DFT results

| formula | space group | system | functional | remark | average carrier speed at the Fermi level [×10⁵ m/s] |
|---|---|---|---|---|---|
| Cu2Mo3Se4 | P-1 | r2SCAN-optimized geometry with lattice parameters a < b < c | r²SCAN | - | 1.63 |
| Hf5CuPb3 | P63/mcm | r2SCAN structure | r²SCAN | - | 3.37 |
| NbPd2 | Immm | r2SCAN structure, axes a < b < c | LAK | - | 6.33 |
| Nb5Sb4 | I4/m | structure optimized with r2SCAN | r²SCAN | - | 3.80 |
| BaCuSn2 | Cmcm | r2SCAN-relaxed structure, c < a < b | LAK | - | 7.03 |
| Y3AlC3 | Pmma | r2SCAN structure, axes b < a < c | HSE06 | without dispersion, so weakly bound layers or chains may lie too far apart | 6.18 |
| LaZn5 | P6/mmm | structure optimized with r2SCAN | r2SCAN+SOC | - | 6.54 |
| AgAuCd2 | Fm-3m | structure optimized with r2SCAN | r2SCAN+SOC | the lattice has imaginary phonons at 295 K in one or more functionals | 14.9 |
| Al2Sn2Sr3 | Immm | r2SCAN-optimized geometry with lattice parameters a < b < c | r²SCAN | - | 5.03 |
| AsNiTi | Pnma | DFT-r2SCAN optimised structure, b0 < a0 < c0 | HSE06 | - | 3.13 |
| BeSiZr | P63/mmc | structure optimized with r2SCAN | LAK | - | 6.02 |
| LaRu3Si2 | P6/mmm | structure optimized with r2SCAN | PBEsol | - | 3.72 |